Simulation summary

| crystal | space group | method | result |
|---|---|---|---|
| UCr4C4 | I4/m | r²SCAN | plasma frequency ω_p 1.74 eV; RMS Fermi velocity 1.91 ×10⁵ m/s; product of electrical resistivity ρ and carrier mean free path λ 33.3 ×10⁻¹⁶ Ω m²; minimum plasma frequency 1.64 eV; maximum plasma frequency 1.79 eV; product of bulk resistivity and mean free path (ρ_0λ) along the optimal axis 33.0 ×10⁻¹⁶ Ω m² |
| Y2MgIr2 | C2/c | r²SCAN | volume 21.2 Å³ per atom |
| Ba2GdPaO6 | C2/m | r2SCAN shifted to the HSE06 gap | direct absorption onset at α = 1 μm⁻¹ 6.03 eV; theoretical absorption onset relative to the band gap 0.76 eV; direct absorption onset at α = 10 μm⁻¹ 6.39 eV; α_dir(589 nm) 0.00 per μm; limiting efficiency of a 0.5-micrometre-thick solar cell based on the direct absorption spectrum 0.0 % |
| zirconium manganese antimonide (ZrMnSb2) | P-3m1 | r²SCAN | interband part of Im ε(ω) at a photon energy of 0.5 eV 12; interband part of Im ε(ω) at a photon energy of 0.75 eV 14; interband part of Im ε(ω) at a photon energy of 1 eV 24; interband part of Im ε(ω) at a photon energy of 1.25 eV 20; interband part of Im ε(ω) at a photon energy of 1.5 eV 17; interband part of Im ε(ω) at a photon energy of 2 eV 16 |
| Cr3O4 | I41/amd | r2SCAN+U | bulk/shear modulus ratio 2.36; longitudinal sound velocity 7.30 km s⁻¹; transverse wave speed c_T 3.80 km s⁻¹; average speed of sound 4.25 km s⁻¹; Debye temperature θ_D 580 K; κ_min 1.7 W m⁻¹ K⁻¹ |
| BaHfZnAs3 | P21/m | r2SCAN+rVV10 | average Ba Bader charge 1.36 e; average Hf Bader charge 1.82 e; average Zn Bader charge 0.41 e; average As Bader charge -1.19 e |
| sodium thallium indium chloride (NaTlInCl6) | P-31c | r2SCAN+rVV10 | volume 26.6 Å³ per atom |
| Y4BS3 | Cmmm | r²SCAN | 44 component of the elastic stiffness tensor in Voigt notation 51.9 GPa; 55 component of the elastic stiffness tensor in Voigt notation 88.7 GPa; 66 component of the elastic stiffness tensor in Voigt notation 52.0 GPa |
| SrGaSiH | P3m1 | r2SCAN with spin–orbit coupling | spin-orbit split-off energy 0.088 eV; valence-band spin splitting 6 meV; energy separation of the spin-split conduction bands 0.00 meV; conduction-band spin-splitting constant α 0.22 eV Å |
| uranium bismuth antimonide (UBiSb) | P4/nmm | r2SCAN+rVV10 | partial DOS of U 6d states at E_F per eV and U atom 0.16; partial DOS of U 5f states at E_F per eV and U atom 0.82; partial DOS of Bi 6s states at E_F per eV and Bi atom 0.042; partial DOS of Bi 6p states at E_F per eV and Bi atom 0.28; partial DOS of Sb 5s states at E_F per eV and Sb atom 0.005; partial DOS of Sb 5p states at E_F per eV and Sb atom 0.18 |
| Sc-Zr-Au-Ga compound ScZrAu2Ga2 | P-6m2 | r²SCAN | average Sc Bader charge 1.66 e; average Zr Bader charge 1.55 e; average Au Bader charge -1.45 e; average Ga Bader charge -0.16 e |
| Y2Pt4Ga3Al | P-4m2 | r²SCAN | theoretical E_g^SOC 0.00 eV |